First-principles data

gas-phase dissociation SiCl3(OMe)⁻ → SiCl3 + OCH3⁻ by ωB97M-V//ωB97X-D3(BJ) (remark: not checked against measurements) → dissociation energy at 0 K 3.88 eV
gas-phase dissociation SnCl3(OEt)⁺ → SnCl3 + OEt⁺ (rearranged) by ωB97M-V//ωB97X-D3(BJ) (remark: not checked against measurements; the ion is at best metastable) → dissociation energy at 0 K -0.48 eV
the gas-phase dissociation InCl2(OMe)⁺ → InCl2⁺ + OCH3 by ωB97M-V//ωB97X-D3(BJ) (remark: not checked against measurements) → dissociation energy at 0 K 1.43 eV
gas-phase dissociation iPr-amd⁺ (rearranged) → CH3CNCH(CH3)2 + NiPr⁺ (rearranged), parent molecule: the neutral radical of the N,N'-diisopropylacetamidinato ligand by ωB97M-V//ωB97X-D3(BJ) (remark: not checked against measurements) → dissociation energy at 0 K 4.38 eV
gas-phase dissociation GeMe2F⁻ → GeMeF⁻ + CH3 by ωB97M-V//ωB97X-D3(BJ) (remark: not checked against measurements) → dissociation energy at 0 K 2.77 eV
the gas-phase dissociation TeMe(SiH3)⁺ → Te(SiH3)⁺ + CH3 by ωB97M-V//ωB97X-D3(BJ) (remark: not checked against measurements) → dissociation energy at 0 K 2.72 eV
gas-phase dissociation MgH(OEt)⁻ → Mg(OEt)⁻ + H by ωB97M-V//ωB97X-D3(BJ) (remark: not checked against measurements) → dissociation energy at 0 K 1.90 eV
gas-phase dissociation Ti(CF3)(OMe)3⁻ → Ti(CF3)(OMe)2⁻ (rearranged) + OCH3 by ωB97M-V//ωB97X-D3(BJ) (remark: not checked against measurements; spin-contaminated) → dissociation energy at 0 K 2.74 eV
H⁻ + GeH₂(GeH₃) dissociation channel of isolated Ge₂H₆⁻ by ωB97M-V//ωB97X-D3(BJ) (remark: not checked against measurements; the ion is at best metastable) → dissociation energy at 0 K 2.44 eV
the gas-phase dissociation BS⁻ → B + S⁻ by ωB97M-V//ωB97X-D3(BJ) (remark: not checked against measurements) → dissociation energy at 0 K 6.01 eV
the gas-phase dissociation AlHMe2⁻ → AlHMe + CH3⁻ by ωB97M-V//ωB97X-D3(BJ) (remark: not checked against measurements; the ion is at best metastable) → dissociation energy at 0 K 3.47 eV
SiCl₂(NSi₂H₆) + Cl⁺ dissociation channel of isolated SiCl₃(NSi₂H₆)⁺ by ωB97M-V//ωB97X-D3(BJ) (remark: not checked against measurements) → dissociation energy at 0 K 8.30 eV
gas-phase dissociation GaMe2(CH2SiMe3)⁻ → GaMe(CH2SiMe3)⁻ + CH3 by ωB97M-V//ωB97X-D3(BJ) (remark: not checked against measurements; the ion is at best metastable) → dissociation energy at 0 K 2.02 eV
gas-phase dissociation ReMe⁺ → Re + CH3⁺ by ωB97M-V//ωB97X-D3(BJ) (remark: not checked against measurements) → dissociation energy at 0 K 4.48 eV
gas-phase dissociation SnMe(NMe2)⁺ → Sn(NMe2) + CH3⁺ by ωB97M-V//ωB97X-D3(BJ) (remark: not checked against measurements) → dissociation energy at 0 K 4.70 eV
CHF₂CHF + H⁺ dissociation channel of isolated CH₂FCHF₂⁺, parent molecule: 1,1,2-trifluoroethane by ωB97M-V//ωB97X-D3(BJ) (remark: not checked against measurements) → dissociation energy at 0 K 6.36 eV
gas-phase dissociation SiHMe(OEt)⁺ → SiH(OEt)⁺ + CH3 by ωB97M-V//ωB97X-D3(BJ) (remark: not checked against measurements) → dissociation energy at 0 K 4.21 eV
gas-phase dissociation Ta(SiCl3)Cl4⁺ (rearranged) → TaCl4 + SiCl3⁺ by ωB97M-V//ωB97X-D3(BJ) (remark: not checked against measurements) → dissociation energy at 0 K 1.55 eV
unimolecular decomposition TaCl₅(OH₂)⁻ → Cl + TaCl₄(OH₂)⁻ in vacuum by ωB97M-V//ωB97X-D3(BJ) (remark: not checked against measurements) → dissociation energy at 0 K 4.37 eV
loss of CO⁺ from gaseous SnCl₂(CO)⁺ to leave neutral SnCl₂ by ωB97M-V//ωB97X-D3(BJ) (remark: not checked against measurements) → dissociation energy at 0 K 4.93 eV
the gas-phase dissociation AsF5⁺ (in loosely held pieces) → AsF4 + F⁺ by ωB97M-V//ωB97X-D3(BJ) (remark: not checked against measurements) → dissociation energy at 0 K 8.05 eV
gas-phase dissociation IrCp(CO)(NCMe)⁻ (in loosely held pieces) → IrCp(NCMe)⁻ + CO, NCMe: acetonitrile by ωB97M-V//ωB97X-D3(BJ) (remark: not checked against measurements) → dissociation energy at 0 K 2.46 eV
unimolecular decomposition InHF₂⁻ → F + InHF⁻ in vacuum by ωB97M-V//ωB97X-D3(BJ) (remark: not checked against measurements) → dissociation energy at 0 K 4.29 eV
gas-phase dissociation MoO2Cl2(SMe2)⁺ (rearranged) → MoO2Cl2⁺ + Me2S by ωB97M-V//ωB97X-D3(BJ) (remark: not checked against measurements) → dissociation energy at 0 K 3.94 eV